- Al at the coincidence interface of Rh(111) with Ti-terminated TiN(111), one solute atom per 1.00 nm², matched at 16:13 surface cells, rotated by 13.9°, TiN strained by -0.4% and -0.4%: PBEsol (remark: the same calculation in r2SCAN missed its lab check; an idealized interface, with no sites tried inside the TiN; the conductor would break within itself first) Rice-Wang change in the work of separation per solute atom (negative if embrittling) (solute on the Rh fracture surface) -0.36 eV
- initially bare NiO(100), after replacing 0.7 O per nm² by 2 Cl each, 1.38 nm² cell: r²SCAN+rVV10 number of broken back bonds in the cell 0.0
- gas-phase reaction Ta2I10 → 2 TaI5: r²SCAN+rVV10//PBE0-D3(BJ) (remark: not checked against measurements) dissociation enthalpy at 298 K 54.9 kJ/mol
- AlCo (Pm-3m), freestanding 3.02-nm-thick (111)-oriented thin film, 37-atomic-layer slab with two Al-terminated surfaces: PBEsol (remark: not checked against measurements) excess energy over the bulk crystal (0 K, surplus atoms referred to Al metal) 0.092 eV/atom, excess energy per nominal surface area (0 K, surplus atoms referred to Al metal) 1.97 J/m²
- AlF₂* → AlF* + F* on Al/Ir-terminated IrAl(110): RPBE//rev-vdW-DF2 (remark: this method puts whole depositions too far uphill) reaction energy (each species adsorbed separately) 0.74 eV
- ferroelectric orthorhombic ZrO₂, substitutional Pd impurity at the Zr site: HSE06 zero phonon line (electron capture at charge -1) 2.85 eV, relaxation energy (electron capture at charge -1) 1.18 eV, mean phonon energy (electron capture at charge -1) 60 meV, lower bound on the Huang Rhys factor (electron capture at charge -1) 19.7, classical barrier to nonradiative capture (electron capture at charge -1) 0.58 eV, emission peak if radiative (electron capture at charge -1) 1.66 eV
- α-Si3N4 (P31c), B on N's site, on the 2a site with 3 Si neighbours at a mean 1.73 Å: r2SCAN (remark: the spin is unsure) unpaired electrons (charge +2) 2, unpaired electrons (charge +1) 1, unpaired electrons (charge 0) 0.0, unpaired electrons (charge -1) 1, unpaired electrons (charge -2) 0.0, local moment on the B atom (charge +2, in its PAW sphere) 0.47 μB
- CoSi (P2₁3), substitutional O (O_Si) in the off-centre configuration: PBEsol + defect scattering theory (remark: not checked against measurements; only the initial slope, as a whole at.% may add far less; it's magnetic in only some functionals) residual resistivity in the dilute limit 956 μΩ cm per at.%
- amorphous TiO2 with 4.1 OH per nm², reaction O-H* + HfCl4 → O-HfCl3* + HCl at a full inhibitor layer of 3-hexyne (bound by hexyne + H* → C6H11*; 2.7 per nm²), 1.46 nm² cell: optB88-vdW//r²SCAN+rVV10 (remark: not checked against measurements; one patch of a glass that a learned potential made; the separated products may be too high) reaction energy (from the separated reactants to the separated products) -0.53 eV
- SiOCN (amorphous, 11 at% H, model formula Si₄₀O₄₀N₁₈C₁₀H₁₄), reaction Si-N + HF → Si-F + H-N of one molecule with one Si-N bond, at one 1.75 Å bond picked for a low product, with the attacked Si bonded to 2 O and 2 N, and the leaving N to 3 Si at angles of 125° and 126° to the bond, at the transition state: r²SCAN+rVV10 (remark: the glass is a bond-switching model) Bader charge of the attacked Si 3.18 e, Bader charge of the leaving N -2.13 e, Bader charge of the molecule's F -0.81 e, Bader charge of the transferred H 0.56 e
- oxygen vacancy (V_O) in amorphous gallium zinc oxide with Ga:Zn = 1:1, simulation cell of 162 atoms, sample ID 8, Fermi level at the conduction band bottom, energies vs. ½O₂: DD-PBE0 (remark: a learned potential made the glass; not checked against measurements) formation energy at the most stable site (charge +2) 3.76 eV, formation energy at the most stable site (charge 0) 3.07 eV
- the reaction CH2CHCH2* → CH2CHCH* + H* on Ni(111): harmonic transition-state theory on optB88-vdW//rev-vdW-DF2 (remark: the same calculation in rev-vdW-DF2 missed its lab check on barriers) log10 of the forward rate constant in s⁻¹ (200 °C) 7.8, log10 of the forward rate constant in s⁻¹ (300 °C) 8.7, log10 of the forward rate constant in s⁻¹ (400 °C) 9.4, log10 of the backward rate constant in s⁻¹ (300 °C, per site at unit coverages) 8.5
- Ge(110) surface with each topmost Ge atom bonded to one H atom, etch step (*Ge)(*GeH)2GeH + HF(g) → (*Ge)(*GeH)2GeF + H2(g) (HF replacing H), 1.36 nm² surface cell: r²SCAN+rVV10 length of the new Ge-F bond in the product 1.78 Å
- dissociation step *Al(C₂H₅)₃ → *Al(C₂H₅)₂ + *C₂H₅ on the (110) facet of NiAl terminated by both Al and Ni: r²SCAN+rVV10//rev-vdW-DF2 (remark: this method puts whole depositions too far uphill) reaction energy (each species adsorbed separately) -0.06 eV
- methylated amorphous SiO₂ with 2.8 × 10¹⁴ Si-CH₃/cm² and 1.4 × 10¹⁴ OH/cm² (SiOCH model), benzenethiol adsorbed, 1.45 nm² supercell: r²SCAN+rVV10 (remark: one patch of a glass that a learned potential made; the slab may have a lower form) shortest distance from the molecule's S to the surface's H 2.50 Å, net Bader charge of the adsorbed molecule 0.05 e
- polar orthorhombic (Pca21) HfO2 with Gd on 6.25% of the cation sites and Nb on 6.25% of the cation sites, stress-free, one quasi-random Hf28Gd2Nb2O64 cell: r²SCAN+rVV10 volume per cation site 33.43 Å³, mean polar displacement of the anions from their fluorite sites 0.286 Å
- gas-phase reaction Ta(NtBu)(OH)3 → Ta(NtBu)(OH)2 + OH: ωB97M(2)//PBE0-D3(BJ) (remark: not checked against measurements) bond dissociation enthalpy at 298 K 523.1 kJ/mol
- gaseous Si(NHMe), name: (methylamido)silicon: ωB97X-D3(BJ) zero-point energy 1.485 eV, lowest harmonic wavenumber 184 cm-1, highest harmonic wavenumber 3580 cm-1
- the gas-phase dissociation GaH(PH3)⁺ → Ga(PH3)⁺ + H: ωB97M-V//ωB97X-D3(BJ) (remark: not checked against measurements) dissociation energy at 0 K 0.77 eV
- reaction Ru(EtCp)2* → Ru(EtCp)* + (EtCp)* on Ru(0001) precovered with 7.5 O per nm², surface cell area 1.59 nm²: r²SCAN+rVV10//rev-vdW-DF2 (remark: the same calculation in rev-vdW-DF2 missed its lab check on clean surfaces' barriers; DFT didn't follow the whole path) activation barrier from the adsorbed reactant 1.83 eV, energy of the transition state relative to the gas-phase reactant 0.20 eV
- rutile SnO2 (P42/mnm), Ag on Sn's site, in its lowest form at each charge: HSE06 (remark: the supercell may bias an open shell's anisotropy; not checked against measurements) slope of the formation energy with tensile biaxial strain in the (001) plane (charge -1, Fermi level at the valence band top) -53 meV/%, slope of the formation energy with tensile strain under uniaxial stress along [100] (charge -1, Fermi level at the valence band top) -11 meV/%
- gas-phase reaction SiF3(OH) → SiF3 + OH: PBE0-D3(BJ) (remark: not checked against measurements) bond dissociation enthalpy at 298 K 555.8 kJ/mol, reaction entropy at 298 K and 1 bar 151 J/(mol K)
- pristine (-111) facet of m-HfO₂, surface Hf atom (bonded to 6 O, and to O of the adsorbate; 0.9 Å below the adsorbate-free surface's top heavy atom; one of 3 alike) beside intact adsorbed Mo(CO)6, areal coverage of 0.76 per square nanometer: HSE06 ΔSCF on r²SCAN+rVV10 geometries (remark: its lab check passed, but had no case like this; its calibration, in a metal, may not carry over; less sure for a transition metal in a compound) core-level Hf 4f7/2 binding energy (from the vacuum level of the adsorbate-free surface, calibrated to one measured line) 21.63 eV
- gas-phase dissociative ionization e⁻ + InMe2(GeH3) → InMe(GeH3) + CH3⁺ + 2 e⁻: CCSD(T)//ωB97X-D3(BJ) (remark: not checked against measurements) thermochemical threshold energy at 0 K 12.48 eV
- stack of HfO2 on GaN(0001), heterointerface 2, N-polar GaN(000-1)/HfO₂: TASK (remark: one small model of the interface; the same calculation in HSE06 missed its lab check) valence band offset (VBM of GaN less that of amorphous HfO2) 0.56 eV, conduction band offset (CBM of amorphous HfO2 less that of GaN) 1.65 eV
- reaction Nb(N(CH3)2)* + H* → Nb* + HN(CH3)2* on Si-terminated NbSi2(10-12): harmonic transition-state theory on r²SCAN+rVV10//rev-vdW-DF2 (remark: the same calculation in rev-vdW-DF2 missed its lab check on barriers) log10 of the forward rate constant in s⁻¹ (200 °C, per site at unit coverages) -7.6, log10 of the forward rate constant in s⁻¹ (300 °C, per site at unit coverages) -4.1, log10 of the forward rate constant in s⁻¹ (400 °C, per site at unit coverages) -1.6
- amorphous InGaZnO₄ with a low mass density of 5.53 g cm⁻³, Ga atom (neighbours O at 1.83, 1.87 and 1.88 Å; H at 1.62 Å; nearest metal Ga at 2.97 Å; 1.62 Å from the defect) at an O vacancy holding one H (charge -1; as H on metal; the missing O was bonded to 1 In, 1 Ga and 2 Zn; nearest metals Ga at 1.9 Å, Zn at 2.0 Å, In at 2.2 Å, Zn at 2.7 Å and Ga at 3.5 Å): HSE06 on r²SCAN geometries (remark: such values missed their lab check; a learned potential made the glass; it may ionize in a larger cell; metals trap two of the electrons, and in HSE06 such forms are almost never as stable as charge +1) quadrupole coupling C_Q of ⁷¹Ga 26.9 MHz, field-gradient asymmetry η 0.67
- aqueous half-reaction [Ir(NH3)2(H2O)4]⁴⁺ + e⁻ ⇌ [Ir(NH3)2(H2O)4]³⁺: PBE0-D3(BJ)/SMD//B3LYP-D4 with no outer waters and a literature proton hydration energy (remark: the same calculation in ωB97M-V/SMD missed its lab check; the method's mean absolute error on like measurements is 0.38 V) standard reduction potential vs SHE 2.93 V
- hexagonal Pd₂Si: r²SCAN + Boltzmann transport (remark: this method missed its lab check; the phonons aren't converged) phonon-limited resistivity at 295 K (along a) 24.6 μΩ cm, phonon-limited resistivity at 295 K (along c) 18.2 μΩ cm, phonon-limited resistivity at 295 K (averaged over directions) 22.0 μΩ cm
- bare Mo(110), MoCl5 adsorbed on a full inhibitor layer of CF3COOH (bound by CF3COOH → C2OF3* + O* + ½ H2; 3.9 per nm²), less one molecule per cell,, 1.54 nm² cell, gas at 10 Pa: transition-state theory on r²SCAN+rVV10 (remark: not checked against measurements; the inhibitors move aside, over an unknown barrier; with estimated vibrations) log10 of the equilibrium fractional coverage by the intact molecule, ignoring reactions (400 °C) 0.0
- Si, defect pair of a substitutional B atom and interstitial Ni, charge -1, atom: Si with 1 B at 2.14 Å, 1 Ni at 2.37 Å and 3 Si at 2.37 to 2.43 Å, 2.1 Å from the defect: r²SCAN ΔSCF (remark: such values missed their lab check; one k-point can split like atoms by about 0.3 eV; the frozen core may make Si's shifts 10 to 20% too large) core-level Si 2p binding-energy shift (relative to the perfect crystal) -0.23 eV, initial-state part of the Si 2p shift (relative to the perfect crystal) -0.23 eV, final-state (screening) part of the Si 2p shift (relative to the perfect crystal) 0.00 eV
- one W atom on a perfect hexagonal SiO₂ bilayer sheet without a substrate: rev-vdW-DF2 on r²SCAN+rVV10 geometries (remark: not checked against measurements; the top is a crossing of two electronic states; a lower site may be missing; assumes that the spin changes freely) barrier to pass through the sheet from its deepest site 2.40 eV